DFT results

Within r2SCAN+U, CaMg30MnO32 (P4/mmm, tetragonal) is found to have a shear modulus of 128 GPa, a Young modulus of 305 GPa, a Poisson's ratio σ of 0.19, a mass per unit volume of 3.65 g/cm3, an inverse volume compressibility of 164 GPa and a universal anisotropy index A^U of 0.15.